Computed values

HSE06 ΔSCF on r²SCAN geometries predicts that an In atom (neighbours O at 2.05, 2.10, 2.13, 2.13 and 2.25 Å; nearest metal Ga at 2.86 Å; 2.65 Å from the defect) at interstitial H (charge +1; as a hydroxyl; nearest metals In at 2.5 Å, In at 2.6 Å, In at 2.7 Å, Zn at 2.9 Å and Ga at 3.2 Å) in low-density amorphous structure of InGaZnO$_4$ at 4.75 grams per cubic centimetre (remark: not checked against measurements; a learned potential made the glass; without the cell's charged background, about 0.2 eV higher per unit of positive charge) has a core-level In 3d binding-energy shift (relative to its element's mean in the defect-free film) of 0.76 eV.